Calculated properties

| compound | symmetry | system | theory | remark | formation energy [eV per atom] | measured |
|---|---|---|---|---|---|---|
| Co2Cu5Ni5 | C2/m | - | DFT-HSE06 | doubtful: it includes the strain energy of another functional's geometry | 0.02 | - |
| ScCs2Br5 | P4/mmm | - | DFT-HSE06 | - | -2.04 | - |
| MoTa2Ti | Immm | - | LAK | - | -0.06 | - |
| CdCu2SiS3Se | Cm | - | vdW-DF3-opt1 | - | -0.54 | - |
| La4Ir3Ge | Pmm2 | - | DFT-r2SCAN | - | -0.83 | - |
| GaInAg2La4 | R-3m | - | AM05 | doubtful: it includes the strain energy of another functional's geometry | -0.34 | - |
| MgZn7Se8 | I-42m | - | PET-OMat-S+D3(BJ) (machine-learned potential) | - | -0.72 | - |
| Sn3Si13 | R3m | - | PET-OMat-S (machine-learned potential) | - | 0.12 | - |
| KAuO2 | Cmcm | - | DFT-PBEsol | doubtful | -0.77 | - |
| CoSrSb | P63/mmc | - | DFT-PBEsol | - | -0.36 | - |
| TiMgO3 | R-3 | R-3 chemical order, 62% hetero-pairs | WC | doubtful: it includes the strain energy of another functional's geometry | -3.05 | TiMgO3 (geikielite, rhombohedral, R-3): formation enthalpy = -1573 kJ/mol (298 K) |
| Sn2Ga3PdLi3 | P-62m | - | mBEEF | doubtful: it includes the strain energy of another functional's geometry | -0.44 | - |
| CaH2Se2 | P-3m1 | - | MS1 | doubtful: it includes the strain energy of another functional's geometry | -0.83 | - |
| AgCo2Sb4 | R-3m | - | DFT-PBEsol | - | -0.05 | - |
| Pd3TeSe5 | R3 | - | HSE06+D3(BJ) | doubtful: it includes the strain energy of another functional's geometry | -0.34 | - |
| C24H14N2O2Se2 | P21/c | - | DFT (LDA) | - | -0.04 | - |
| AgY2Mg | Fm-3m | - | DFT-PBEsol | - | -0.17 | - |
| Ti2NaO4 | Fd-3m | - | LAK | doubtful: it includes the strain energy of another functional's geometry | -3.07 | - |
| ZnPb4S5 | R-3m | - | PET-MAD-S 1.6 (machine-learned potential) | - | -0.66 | - |
| Ti2In3 | P4/m | - | DFT-HSE06 | - | -0.17 | - |
| L12 Cu3Ag | Pm-3m | - | DFT-HSE06 | doubtful: it includes the strain energy of another functional's geometry | 0.08 | - |
| RuScCs2O6 | Fm-3m | - | DFT-r2SCAN | - | -1.78 | - |
| Pt6Ag3Ni2Co | Pm | - | DFT-r2SCAN | doubtful | 0.00 | - |
| La2FePdGe4 | Amm2 | spins ferromagnetic | vdW-DF-C09 | doubtful: it includes the strain energy of another functional's geometry | -0.69 | - |
| CuTaTe5 | Cmcm | - | BEEF-vdW | - | -0.16 | - |
| Sn3P2Se6 | P-3 | - | PET-MAD-S 1.6 (machine-learned potential) | - | -0.22 | - |
| Ni3PtZr2Si4 | P-4m2 | - | SCAN | doubtful: it includes the strain energy of another functional's geometry | -0.95 | - |
| ZrSrP2O8 | P-3m1 | - | WC | doubtful: it includes the strain energy of another functional's geometry | -2.83 | - |
| Zn4BeSe5 | I-4 | - | PET-OMAD-S (machine-learned potential) | - | -0.69 | - |
| MoTaTi4Zr2Ge4 | I4mm | - | PET-OMAD-S (machine-learned potential) | - | -0.60 | - |
| AgCsC2 | P42/mmc | - | PET-OMat-S+D3(BJ) (machine-learned potential) | - | 0.39 | - |
| In2ZrHf3C2 | P-3m1 | P-3m1 chemical order, 17% hetero-pairs | PET-OMat-S (machine-learned potential) | - | -0.74 | - |